Crystal & Space group & System & Theory & Remark & Result \\
\hline
orthorhombic GaSmSb2 & C2221 & - & DFT-r2SCAN & 4f moments left out & net magnetization 0.0 μB per atom \\
hexagonal Hf2CSb & P63/mmc & - & DFT-r2SCAN & - & formation energy per atom -0.8 eV/atom \\
hexagonal TaSc7B16 & P6/mmm & - & DFT-r2SCAN & - & mass density 4.70 g/cm3; formation energy with respect to competing phases -2 meV atom⁻¹; crystal binding energy relative to isolated atoms 6.54 eV/atom; DOS at the Fermi level 0.23 per eV per atom \\
hexagonal Cr5N6 & P63/mcm & Co at an interstitial site & DFT-r2SCAN & may include the filling of a band & binding energy (BE) of one additional Co atom -1.05 eV \\
ScMnSi2 & Pbam & - & DFT-r2SCAN & - & incompressibility 106 GPa \\
hexagonal Hf3GaN2 & P63/mmc & (0001) facet, slab: large & RPBE & - & DFT-RPBE adsorption energy E_ads of S -3.49 eV \\
orthorhombic Be2ZnS3 & Fdd2 & - & r2SCAN+rVV10 & - & flatness of the Wulff polyhedron 1 \\
cubic ScBiBa2O6 & Fm-3m & (100) facet & DFT-r2SCAN & - & energy of adsorption E_ad of H bound to an anion -1.70 eV \\